DFT results

1. tetragonal CsSn2BrCl4 [#140]: HSE06 calculated band gap 3.4 eV
2. rhombohedral ScAl3O6 [#146]: HSE06 calculated band gap 7.2 eV